* K2PtH4 in P4/mmm, no. 123: PBE0 calculated least direct gap 2.97 eV, density 3.61 g/cm³
* rock-salt ScN in Fm-3m: r2SCANh calculated least direct gap 1.94 eV, density 4.32 g/cm³ [measured: smallest direct gap 2.1 eV (rock-salt), density 4.21 g/cm³ (cubic, theoretical (fully dense) density)]